HSE06 on r2SCAN geometries gives an O atom (bonded to 4 Zn; 3.44 Å from the defect) at an O vacancy (charge +2; the missing O was bonded to 1 In and 3 Zn; nearest metals Zn at 2.1 Å, Zn at 2.3 Å, In at 2.6 Å, Zn at 2.9 Å and Zn at 2.9 Å) in amorphous In-Zn oxide (In:Zn = 1:2) (remark: such values missed their lab check; a learned potential made the glass) a quadrupole coupling C_Q of ¹⁷O of -2.01 MHz.
LAK on r2SCAN geometries predicts that an O atom (bonded to 2 In and 1 Ga; 3.63 Å from the defect) at an O vacancy with one H 2.5 Å away (charge -1; as H on metal; the missing O was bonded to 2 In, 1 Ga and 1 Zn; the metals nearest to the vacant site are In at 1.6 Å, Ga at 1.7 Å, Zn at 2.3 Å, In at 2.6 Å and In at 3.5 Å) in amorphous oxide with a metal composition of In:Ga:Zn = 2:3:1 (remark: such values missed their lab check; a learned potential made the glass; metals trap two of the electrons, and in HSE06 such forms are almost never as stable as charge +1) has a quadrupole coupling C_Q of ¹⁷O of 5.30 MHz.
r²SCAN gives an O atom (bonded to 3 Ga; 2.89 Å from the defect) at an O vacancy (charge +2; the missing O was bonded to 3 Ga; nearest metals Ga at 1.8 Å, Ga at 2.5 Å, Ga at 2.5 Å, Ga at 2.5 Å and Ga at 3.1 Å) in Ga2O3 (amorphous) (remark: such values missed their lab check; a learned potential made the glass; includes a lasting rearrangement of the glass) a quadrupole coupling C_Q of ¹⁷O of 7.11 MHz and a field-gradient asymmetry η of 0.19.
LAK on r2SCAN geometries gives an O atom (bonded to 1 Ga and 3 Zn at 1.93 to 2.07 Å) in amorphous oxide with a metal composition of In:Ga:Zn = 1:3:6 (defect-free, quenched sample 7) (remark: such values missed their lab check; a learned potential made the glass) a quadrupole coupling C_Q of ¹⁷O of 1.15 MHz.
LAK on r2SCAN geometries gives an O atom (bonded to 2 In and 1 Ga; 3.04 Å from the defect) at two interstitial H from a split H2 (charge 0; as one H on metal and a hydroxyl; the metals nearest to either H are In at 1.8 Å, Ga at 2.3 Å, In at 2.7 Å, In at 2.7 Å and In at 2.8 Å) in non-crystalline In-Ga oxide of metal composition In:Ga = 1:1 (remark: such values missed their lab check; a learned potential made the glass) a quadrupole coupling C_Q of ¹⁷O of 4.84 MHz.
LAK on r2SCAN geometries gives an O atom (bonded to 1 Ga and 3 Zn; 2.91 Å from the defect) at an O vacancy with one H 2.1 Å away (charge -1; as H on metal; the missing O was bonded to 2 Ga and 1 Zn; the metals nearest to the vacant site are Ga at 1.4 Å, Ga at 1.4 Å, Zn at 2.1 Å, In at 3.1 Å and Zn at 3.1 Å) in amorphous oxide with a metal composition of In:Ga:Zn = 1:1:2 (remark: such values missed their lab check; a learned potential made the glass; metals trap two of the electrons, and in HSE06 such forms are almost never as stable as charge +1) a quadrupole coupling C_Q of ¹⁷O of 2.29 MHz.
LAK on r2SCAN geometries gives an O atom (bonded to 1 In and 2 Ga at 1.89 to 2.12 Å) in non-crystalline In-Ga oxide of metal composition In:Ga = 2:1 (defect-free, quenched sample 6) (remark: such values missed their lab check; a learned potential made the glass) a quadrupole coupling C_Q of ¹⁷O of 4.46 MHz.
HSE06 on r2SCAN geometries predicts that an O atom (bonded to 1 In, 1 Ga and 2 Zn; 2.78 Å from the defect) at interstitial H (charge -1; as H on metal; nearest metals Ga at 1.6 Å, Zn at 2.3 Å, Zn at 2.4 Å, Ga at 2.7 Å and Zn at 3.1 Å) in amorphous oxide with a metal composition of In:Ga:Zn = 1:3:2 (remark: such values missed their lab check; a learned potential made the glass; usually not the lowest form at this charge) has a quadrupole coupling C_Q of ¹⁷O of -1.82 MHz.